PBEsol gives RbYTi₂O₆ (P4/mmm, No. 123) a volume of 14.7 Å^3/atom.

r2SCAN+rVV10 gives Cd₁₄TiTe₁₆ (P4̄2m, No. 111) a volume of 34.6 Å^3/atom.

r2SCAN predicts that SrCa2Ru4Si4 (I4mm) has a volume of 19.4 Å^3/atom.

r2SCAN gives Ta2Ru4SnGe (P-3m1) a volume of 16.3 Å^3/atom.

r2SCAN gives PdZr2AsTe2 (R3m) a volume of 24.2 Å^3/atom.

r2SCAN predicts that ZnBeO₂ (Pna2₁, No. 33) has a volume of 9.0 Å^3/atom.

r2SCAN gives K₄BaO(CN₂)₂ (C2/m, No. 12) a volume of 18.2 Å^3/atom.

r2SCAN gives Ir3Pd13Sb16 (P2/m) a volume of 20.4 Å^3/atom.

r2SCAN+rVV10 gives Ag₂SnF₆ (P3̄1m, No. 162) a volume of 15.0 Å^3/atom.

r2SCAN+rVV10 gives BaYCuTe₂Se (Cmcm, No. 63) a volume of 28.7 Å^3/atom.

r2SCAN gives Fe₂MnAl (I4/mmm, No. 139) a volume of 12.7 Å^3/atom.

r2SCAN predicts that ζ-Nb₄C₃ (ISPIN = 1) has a volume of 12.5 Å^3/atom.

r2SCAN gives PbSbF7 (P21) a volume of 17.6 Å^3/atom.

r2SCAN gives K₂CoO₃ (Cmcm, No. 63) a volume of 17.9 Å^3/atom.

vdW-DF-cx predicts that AlTe (R3̄m, No. 166) has a volume of 30.9 Å^3/atom.

r2SCAN+rVV10 predicts that CsRbBeSiTe4 (C2) has a volume of 36.5 Å^3/atom.